DFT results

- tetragonal SnSrO₃: PBEsol+D3(BJ) relative energy vs. the Pm3̄m polymorph -42.29 meV per atom
- lead hafnium oxide PbHfO₃ [I4/m]: MACE-MPA-0 (machine-learned potential) relative energy vs. the Pm3̄m polymorph 11.84 meV per atom
- strontium niobium oxide SrNbO₃ [Imma]: PBE (remark: doubtful: it includes the strain energy of another functional's geometry) relative energy vs. the Pm3̄m polymorph -7.92 meV per atom
- tetragonal NbNaO₃ [P4/mbm]: CHGNet 0.3.0 (machine-learned potential) relative energy vs. the Pm3̄m polymorph -12.41 meV per atom
- Na₃SI [Pm3̄m], input symmetry: R32, No. 155: PBEsol relative energy vs. the Pm3̄m polymorph 0.00 meV per atom
- rubidium fluoride RbF [F4̄3m]: RPBE relative energy vs. the Pm3̄m polymorph -76.98 meV per atom
- tetragonal TiPbO₃ [P4mm]: r²SCAN relative energy vs. the Pm3̄m polymorph -21.30 meV per atom
- lithium niobium oxide LiNbO₃ [P4/mbm]: LDA (remark: doubtful: it includes the strain energy of another functional's geometry) relative energy vs. the Pm3̄m polymorph -76.43 meV per atom
- perovskite SnBaO₃, relaxed from orthorhombic Amm2: LDA (remark: doubtful: it includes the strain energy of another functional's geometry) relative energy vs. the Pm3̄m polymorph 0.23 meV per atom
- orthorhombic perovskite TiBaO₃: r²SCAN relative energy vs. the Pm3̄m polymorph -5.28 meV per atom
- Ti3Nb [Amm2]: PBEsol (remark: doubtful: it includes the strain energy of another functional's geometry) relative energy vs. the Pm3̄m polymorph -38.41 meV per atom
- S [P3₁21]: LDA (remark: doubtful: it includes the strain energy of another functional's geometry) relative energy vs. the Pm3̄m polymorph -290.9 meV per atom
- Sb [Im3̄m]: PBE+D3(BJ) (remark: doubtful) relative energy vs. the Pm3̄m polymorph 152.1 meV per atom
- Sn [Fmmm]: PET-OMAD-S (machine-learned potential) (remark: doubtful: it includes the strain energy of another functional's geometry) relative energy vs. the Pm3̄m polymorph -23.22 meV per atom
- intermetallic TaRu₃ [P6₃/mmc]: LDA (remark: doubtful: it includes the strain energy of another functional's geometry) relative energy vs. the Pm3̄m polymorph 8.96 meV per atom
- cesium lead chloride CsPbCl₃ [I4/mcm]: PBE relative energy vs. the Pm3̄m polymorph -10.00 meV per atom
- cubic ZrBaO₃ [Pm3̄m], relaxed from orthorhombic Amm2: WC (remark: doubtful: it includes the strain energy of another functional's geometry) relative energy vs. the Pm3̄m polymorph 0.82 meV per atom
- rhombohedral GaLaO₃, input structure in space group R3c: MACE-MPA-0+D3(BJ) (machine-learned potential) relative energy vs. the Pm3̄m polymorph -53.15 meV per atom
- KNbO3 [P4mm]: PW91 (remark: doubtful: it includes the strain energy of another functional's geometry) relative energy vs. the Pm3̄m polymorph -7.53 meV per atom
- cesium mercury bromide CsHgBr₃ [P6₃/mmc]: PBEsol relative energy vs. the Pm3̄m polymorph -1.13 meV per atom
- nickel germanide NiGe [P6₃/mmc]: SCAN (remark: doubtful: it includes the strain energy of another functional's geometry) relative energy vs. the Pm3̄m polymorph -283.6 meV per atom
- lanthanum iron oxide LaFeO₃ [Imma]: PBE (remark: doubtful: it includes the strain energy of another functional's geometry) relative energy vs. the Pm3̄m polymorph -18.26 meV per atom
- CsPbBr3 [Amm2]: PBEsol relative energy vs. the Pm3̄m polymorph -10.84 meV per atom
- strontium titanium oxide SrTiO₃ [P4mm]: PBE (remark: doubtful: it includes the strain energy of another functional's geometry) relative energy vs. the Pm3̄m polymorph -0.48 meV per atom
- cubic PbZrO3 [Pm-3m], started as Pmmm: MACE-MPA-0 (machine-learned potential) relative energy vs. the Pm3̄m polymorph 0.00 meV per atom
- rock salt PbSe [Fm3̄m]: LDA relative energy vs. the Pm3̄m polymorph -199.4 meV per atom
- intermetallic Pd₃Fe [I4/mmm]: rSCAN (remark: doubtful: it includes the strain energy of another functional's geometry) relative energy vs. the Pm3̄m polymorph 2.45 meV per atom
- silver niobium oxide AgNbO₃ [R3̄]: PBE relative energy vs. the Pm3̄m polymorph -56.21 meV per atom
- hexagonal YAlO3 [P63/mmc]: MACE-MPA-0 (machine-learned potential) relative energy vs. the Pm3̄m polymorph -41.41 meV per atom
- strontium zirconium oxide SrZrO₃ [Imma]: PBE relative energy vs. the Pm3̄m polymorph -38.72 meV per atom
- alpha-WO₃ [P4/nmm]: PBEsol (remark: doubtful) relative energy vs. the Pm3̄m polymorph -17.02 meV per atom
- rhombohedral Bi [R3̄m]: PET-OMAD-S (machine-learned potential) relative energy vs. the Pm3̄m polymorph -17.05 meV per atom